First-principles data

- I41/amd Mo2N(101) on P63mc GaN(11-20): r²SCAN+rVV10 (remark: this method failed a lab check: work of separation) work of separation 3.40 J/m²